Computed values

[r2SCAN meta-GGA] Ir3TbB2 (No. 191): resistivity ρ at 300 K = 47 μΩ·cm
[PBEsol+SOC] GaHfNi2 (No. 225): resistivity ρ at 300 K = 58 μΩ·cm
[r2SCAN meta-GGA] CoZr6As2 (No. 189): resistivity ρ at 300 K = 62 μΩ·cm
[r2SCAN meta-GGA] FeSi-type GaPd: resistivity ρ at 300 K = 15 μΩ·cm
[r2SCAN meta-GGA] Pd3Sc2Ca (No. 123): resistivity ρ at 300 K = 10 μΩ·cm
[r2SCAN meta-GGA] hexagonal close-packed rhenium: resistivity ρ at 300 K = 15 μΩ·cm [observed: resistivity = 19.2 μΩ cm]
[DFT (PBEsol)] PtNi3 (No. 139): resistivity ρ at 300 K = 5 μΩ·cm
[r2SCAN meta-GGA] Ca3Ni7B2 (R-3m): resistivity ρ at 300 K = 24 μΩ·cm
[r2SCAN meta-GGA] Mo2CoB2 (Immm): resistivity ρ at 300 K = 20 μΩ·cm
[PBEsol+SOC] CaAuBi (F-43m): resistivity ρ at 300 K = 27 μΩ·cm
[PBEsol+SOC] IrBaP (No. 198): resistivity ρ at 300 K = 82 μΩ·cm
[r2SCAN meta-GGA] La5B2N6 (No. 12): resistivity ρ at 300 K = 57 μΩ·cm
[r2SCAN meta-GGA] In2AuSrGe (No. 107): resistivity ρ at 300 K = 18 μΩ·cm
[DFT (PBEsol)] Ga2Fe3 (No. 166): resistivity ρ at 300 K = 31 μΩ·cm
[DFT (PBEsol)] MnFe3Al2 (Cmmm): resistivity ρ at 300 K = 28 μΩ·cm
[PBEsol+SOC] tungsten digermanide (WGe2) (No. 62): resistivity ρ at 300 K = 47 μΩ·cm
[r2SCAN meta-GGA] hexagonal zirconium monophosphide: resistivity ρ at 300 K = 30 μΩ·cm
[r2SCAN meta-GGA] AuPdYSi2 (No. 119): resistivity ρ at 300 K = 13 μΩ·cm
[r2SCAN meta-GGA] HoB2 (P6/mmm): resistivity ρ at 300 K = 14 μΩ·cm
[r2SCAN meta-GGA] BaNi2P4 (Immm): resistivity ρ at 300 K = 22 μΩ·cm
[r2SCAN meta-GGA] CuPdBa2P2 (No. 187): resistivity ρ at 300 K = 32 μΩ·cm
[r2SCAN meta-GGA] Al4RhLaSi2 (No. 123): resistivity ρ at 300 K = 34 μΩ·cm
[r2SCAN meta-GGA] GaNi2Ba (No. 166): resistivity ρ at 300 K = 24 μΩ·cm
[r2SCAN meta-GGA] Ti2Si (No. 140): resistivity ρ at 300 K = 26 μΩ·cm
[r2SCAN meta-GGA] A15 chromium: resistivity ρ at 300 K = 21 μΩ·cm [observed: Cr (Im-3m): resistivity = 12.9 μΩ cm (300 K)]
[r2SCAN meta-GGA] Sn2Pd6As (No. 189): resistivity ρ at 300 K = 16 μΩ·cm
[r2SCAN meta-GGA] HfCo2Si2 (I4/mmm): resistivity ρ at 300 K = 12 μΩ·cm
[PBEsol+SOC] CuHfGe2 (No. 129): resistivity ρ at 300 K = 22 μΩ·cm
[r2SCAN meta-GGA] Al7Ag2Ca3 (No. 166): resistivity ρ at 300 K = 17 μΩ·cm
[r2SCAN meta-GGA] In2Ti2N (No. 166): resistivity ρ at 300 K = 35 μΩ·cm
[r2SCAN meta-GGA] CuCo2S4 (Fd-3m): resistivity ρ at 300 K = 93 μΩ·cm [observed: resistivity = 400 μΩ cm (spinel, 298 K)]
[DFT (PBEsol)] hexagonal Laves phase Fe2Hf: resistivity ρ at 300 K = 49 μΩ·cm